According to DFT-r2SCAN, a C(B) center (4-fold site) in VB3 [C2/m] (1 in every 18 substituted) has a lattice constant a of 7.535 Å, a lattice constant b of 2.930 Å, a lattice constant c of 5.896 Å, a mean distance from the doped site to its 4 nearest neighbours of 1.751 Å and a change in volume per atom of -0.681 %.
At the DFT-r2SCAN level, Sc4In4Te3Se5 [Cm] shows a mean distance from Te to its 3 nearest neighbours of 2.966 Å and a mean distance from Se to its 3 nearest neighbours of 2.716 Å.
According to DFT (LDA), CsRbK4Br6 [C2/m] has a hole mass (harmonic mean over directions) of 1.303 m_e and an energy of mixing from CsK2Br3 and RbK2Br3 in the P-3m1 structure of 1.648 meV/atom.
According to DFT-PBEsol, a neutral Vac(Cu) center in Cu2Ni3Ge2 [R-3m] (simulation box of 28 atoms) has a density of states within about 0.4 eV of the Fermi level of 0.523 states/eV per atom.
According to DFT-r2SCAN, a (100)-oriented IrAl3 surface [P4_2/mnm] (13.1-Å-thick slab) has a density of states within about 0.2 eV of the Fermi level of 0.309 states/eV per atom.
At the LDA+U level, a (11-20)-oriented CoAs2O6 surface [P-31m] (9.6-Å-thick slab) (remark: not the ground state) shows a largest spin moment on one atom of 2.744 μB.
At the DFT-PBEsol level, GaAl2P2Sb [Cm] shows a transverse speed of sound in a polycrystal of 3.293 km/s and an elastic Debye temperature of 384.1 K.
At the TASK level, a Si(Sn) center in strontium stannate [Imma] (doped with 25% silicon) shows a theoretical widest gap near the Fermi level of 3.310 eV and a theoretical gap between filled and empty levels of 3.310 eV. As measured, undoped SrSnO3 (orthorhombic, Pnma) has an optical gap of 3.88 eV (powder, UV-Vis reflectance).
At the DFT-PBEsol level, the (100) surface of SrSeO3 [Pnma] (18.7 Å film) shows an electron affinity of 2.01 eV.
According to DFT-HSE06, a (001)-oriented Sc3Te4 surface [C2/m] (6.3-Å-thick slab) (remark: doubtful: it includes the strain energy of another functional's geometry) has a surface energy of 0.92 J/m2.
According to r2SCAN0, a neutral O(i) center in iron(II) pyrophosphate [P2_1/c] (simulation box of 44 atoms) (remark: doubtful) has a theoretical widest gap near the Fermi level of 2.201 eV.
At the MACE-MPA-0 (machine-learned potential) level, a Lu(La) center in LaTa2N4 [Cmcm] (1 in every 6 substituted) shows a substitution energy of -0.35 eV.
According to DFT-HSE06, a neutral Vac(Mg) center in ordered Mg0.5Zn0.5Sc [P4/mmm] (simulation box of 32 atoms) has a density of states within about 0.4 eV of the Fermi level of 0.675 states/eV per atom.
According to DFT-r2SCAN, a (11-20)-oriented Pd2NiAu surface [R-3m] (4.1-Å-thick slab) has a density of states within about 0.2 eV of the Fermi level of 0.657 states/eV per atom, a spin polarisation near the Fermi level of -51.32 % and a largest spin moment on one atom of 1.204 μB.
According to DFT-r2SCAN, a neutral Vac(Al) center (next to 3 As and 1 Sb) in Ga4Al2As3Sb3 [P3m1] (simulation box of 36 atoms) has a mean outward shift of the defect site's first shell of neighbours of -0.137 Å and a largest shift of a host atom of 0.434 Å.
At the DFT-PBEsol level, BaAgGaGe2 [I-4m2] (remark: without LO-TO splitting) shows a highest zone-center phonon of 205 cm-1.